Calculated properties

At the HSE level, Ga3PdY4 (Imm2, No. 44) (remark: doubtful: it includes the strain energy of another functional's geometry) shows a formation energy of -0.82 eV/atom.